{"compound": "NaAlS₂", "space_group": "R3m", "method": "PET-OMat-S (machine-learned potential)", "elastic stiffness constant C44 [GPa]": 18.30, "Poisson's ratio (Voigt–Reuss–Hill average)": 0.266, "speed of sound (longitudinal, polycrystalline) [km/s]": 6.191, "vt (polycrystal) [km/s]": 3.494, "θD from elastic constants [K]": 438.3}
{"compound": "Pd4AgGaP", "space_group": "P4/mmm", "method": "PET-OMat-S (machine-learned potential)", "cell volume per atom [Å3/atom]": 15.5}
{"compound": "Nb₃C₂", "space_group": "R3m", "method": "DFT (PBEsol)", "ρλ perpendicular to the c-axis [10⁻¹⁶ Ω m²]": 11.14, "ρλ along the c-axis [10⁻¹⁶ Ω m²]": 15.65, "Poisson's ratio (Voigt–Reuss–Hill average)": 0.313, "speed of sound (longitudinal, polycrystalline) [km/s]": 7.020, "vt (polycrystal) [km/s]": 3.659, "θD from elastic constants [K]": 521.5}
{"compound": "Cd₂ZnS₂Te", "space_group": "Imm2", "method": "hybrid DFT (HSE06)", "computed energy gap [eV]": 1.42}
{"compound": "SrGaTaS₅", "space_group": "C2/c", "method": "DFT (PBEsol)", "lowest zone-centre optic mode frequency (negative when imaginary) [cm^-1]": -121.7}
{"compound": "trigonal barium silicide", "space_group": "P3̄m1", "system": "+5.4% shear strain between [0001] and [1-100]", "method": "DFT (r2SCAN)", "lowest zone-centre optic mode frequency (negative when imaginary) [cm^-1]": 112.6, "e-ph coupling constant": 0.366, "conduction-electron mean free path at room temperature [nm]": 8.667}
{"compound": "LaScAg₂F₈", "space_group": "I4/mmm", "method": "SevenNet-0 (machine-learned potential)", "GH [GPa]": 19.03, "polycrystalline Young's modulus (Hill) [GPa]": 51.97, "maximum phonon frequency at Γ (simulation cell) [cm^-1]": 430.8, "Poisson's ratio (Voigt–Reuss–Hill average)": 0.365, "speed of sound (longitudinal, polycrystalline) [km/s]": 4.171, "vt (polycrystal) [km/s]": 1.921}
{"compound": "Mg2Zn2S3Se", "space_group": "P3m1", "system": "+1% uniaxial strain along [11-20]", "method": "DFT (r2SCAN)", "mean ε_trans [%]": -0.320}
{"compound": "ordered Ba₀.₅Sr₀.₅Si₂", "space_group": "F4̄3m", "method": "DFT (PBEsol)", "GH [GPa]": 26.88, "polycrystalline Young's modulus (Hill) [GPa]": 63.22, "elastic stiffness constant C11 [GPa]": 71.46, "elastic stiffness constant C12 [GPa]": 13.04, "elastic stiffness constant C44 [GPa]": 25.43, "Poisson's ratio (Voigt–Reuss–Hill average)": 0.176}
{"compound": "BaScLiSSe2", "space_group": "Cmcm", "system": "+2% biaxial strain in the (100) plane", "method": "hybrid DFT (HSE06)", "computed energy gap [eV]": 2.16}
{"compound": "MgGe2Zn2O5", "space_group": "R3m", "method": "DFT (r2SCAN)", "cell volume per atom [Å3/atom]": 13.8}
{"compound": "Mo₄CuAl₃", "space_group": "P3m1", "method": "EAM (force field)", "remark": "without LO-TO splitting", "top zone-centre optical mode [cm^-1]": 262}
{"compound": "silver indium ditelluride (AgInTe₂)", "space_group": "I4̄2m", "system": "-1% biaxial strain in the (110) plane", "method": "GW (G0W0@r2SCAN)", "computed energy gap [eV]": 1.82, "lab value": "unstrained AgInTe2 (chalcopyrite, I-42d): band gap = 0.95 eV (thermal gap at 0 K)"}
{"compound": "WNi₆Zn", "space_group": "P4/mmm", "method": "DFT (r2SCAN)", "remark": "without LO-TO splitting", "top zone-centre optical mode [cm^-1]": 282}
{"compound": "Ti₆Nb₄CoPd", "space_group": "I4/mmm", "system": "+1% biaxial strain in the (110) plane", "method": "DFT (r2SCAN)", "density of states within about 0.4 eV of the Fermi energy [states/eV per atom]": 1.252, "E(ε) − E(0) [meV atom⁻¹]": 0.998, "⟨σ∥⟩ (tension positive) [GPa]": 0.981}
{"compound": "YTiAl₄", "space_group": "F4̄3m", "system": "on the lattice of YScAl4", "method": "hybrid DFT (HSE06)", "density of states within about 0.2 eV of the Fermi energy [states/eV per atom]": 0.368}